Computed values

compound, system, functional, minimum Nb-F distance [Å], distance between the niobium and oxygen atoms [Å]
gaseous NbF5(OMe2)⁺, "doublet, in loosely held pieces, cation of: (dimethyl ether)pentafluoroniobium", ωB97X-D3(BJ), 1.818, 4.574